First-principles data

Task: estimate the HSE06 result for Fe on Ga's site next to O on N's site in wurtzite GaN [P63mc] (charge +1, spin 5/2, about Cs symmetry, nucleus: Ga with 4 N at 1.94 to 1.95 Å, 3.2 Å from the atom with the most spin, mean of 2 alike).
Answer: nuclear quadrupole coupling constant (NQCC) of gallium-69 -4.39 MHz, quadrupole asymmetry parameter 0.74, Voronoi atomic spin population ρ 0.011 electrons, site-projected net spin of s character (PAW sphere) 0.002 electrons, p-projected spin magnetization within the atom's PAW sphere 0.005 electrons and d-projected spin magnetization within the atom's PAW sphere 0.004 electrons

Q: What does HSE06 give for the (Fe_{Ga} + Li_{Ga}) complex in β-gallium(III) oxide (charge 0, spin 5/2, on the Ga site with 4 O at a mean 1.84 Å and the Ga site with 6 O at a mean 2.00 Å, about C1 symmetry, nucleus: Ga with 6 O at 1.93 to 2.07 Å, 4.68 Å from the atom with the most spin)?
A: The nuclear quadrupole coupling constant (NQCC) of gallium-69 is 12.6 MHz, the quadrupole asymmetry parameter is 0.44, the Voronoi atomic spin population ρ is -0.007 electrons, the site-projected net spin of s character (PAW sphere) is -0.004 electrons and the p-projected spin magnetization within the atom's PAW sphere is -0.007 electrons.

Q: What does PBEsol on HSE06 geometries give for the (Ga_{Zr} + Nb_{Zr}) complex in m-zirconium dioxide (charge -1, spin 1/2, about C1 symmetry, nucleus: Ga with 5 O at 1.93 to 2.09 Å, part of the defect, 3.15 Å from the atom with the most spin) (remark: the sign means little, as η is near 1)?
A: The nuclear quadrupole coupling constant (NQCC) of gallium-69 is 14.8 MHz.

Q: What does HSE06 give for the (N_{O} + N_{O}) complex in IGZO [P2/m] (Ga and Zn ordered in rows, charge -1, spin 1/2, on the O site with 2 Ga and 2 Zn at a mean 2.03 Å and the O site with 2 Ga and 2 Zn at a mean 2.03 Å, about C1 symmetry, nucleus: Ga with 4 O at 1.87 to 2.19 Å and 1 N at 1.91 Å, 1.91 Å from the atom with the most spin)?
A: The nuclear quadrupole coupling constant (NQCC) of gallium-69 is -21.8 MHz, the quadrupole asymmetry parameter is 0.85, the Voronoi atomic spin population ρ is -0.007 electrons, the site-projected net spin of s character (PAW sphere) is -0.007 electrons, the p-projected spin magnetization within the atom's PAW sphere is -0.009 electrons and the d-projected spin magnetization within the atom's PAW sphere is 0.004 electrons.

Q: What does HSE06 give for the (Ga_{Sn} + H_{i}) complex in rutile tin dioxide [P42/mnm] (charge +1, spin 1/2, about C1 symmetry, nucleus: Ga with 6 O at 1.88 to 2.25 Å, part of the defect, 2.25 Å from the atom with the most spin)?
A: The nuclear quadrupole coupling constant (NQCC) of gallium-69 is 21.1 MHz, the quadrupole asymmetry parameter is 0.55, the Voronoi atomic spin population ρ is -0.005 electrons, the site-projected net spin of s character (PAW sphere) is -0.001 electrons, the p-projected spin magnetization within the atom's PAW sphere is -0.003 electrons and the d-projected spin magnetization within the atom's PAW sphere is -0.001 electrons.

Q: What does PBEsol on HSE06 geometries give for the (Ga_{Mg} + Ga_{Mg}) complex in magnesium oxide [Fm-3m] (charge +1, spin 1/2, about C2v symmetry, nucleus: Ga with 6 O at 2.07 to 2.27 Å, part of the defect and with the most spin) (remark: this charge is never the stable one)?
A: The nuclear quadrupole coupling constant (NQCC) of gallium-69 is -0.13 MHz and the Voronoi atomic spin population ρ is 0.291 electrons.

Task: estimate the HSE06 result for the (Cu_{Zn} + Ga_{Zn}) complex in B4 zinc oxide (charge +1, spin 1/2, about C1 symmetry, nucleus: Ga with 4 O at 1.84 to 1.87 Å, part of the defect, 3.37 Å from the atom with the most spin).
Answer: nuclear quadrupole coupling constant (NQCC) of gallium-69 -7.43 MHz, quadrupole asymmetry parameter 0.55 and Voronoi atomic spin population ρ 0.000 electrons

Q: What does HSE06 give for the (Ga_{Al} + Ge_{Al}) complex in w-aluminum nitride (charge 0, spin 1/2, about Cs symmetry, nucleus: Ga with 4 N at 1.93 to 1.98 Å, part of the defect, 3.21 Å from the atom with the most spin) (remark: this charge is never the stable one)?
A: The nuclear quadrupole coupling constant (NQCC) of gallium-69 is 10.0 MHz, the quadrupole asymmetry parameter is 0.40 and the Voronoi atomic spin population ρ is 0.000 electrons.

Task: estimate the PBEsol on HSE06 geometries result for F on C's site next to Ga on Si's site in 4H-SiC [P63mc] (4H polytype, charge +1, spin 1/2, on the hexagonal site of Si and the quasi-cubic site of C, about C1 symmetry, nucleus: Ga with 3 C at 1.94 to 1.95 Å, part of the defect, 3.44 Å from the atom with the most spin) (remark: this charge is never the stable one).
Answer: nuclear quadrupole coupling constant (NQCC) of gallium-69 104 MHz and Voronoi atomic spin population ρ 0.066 electrons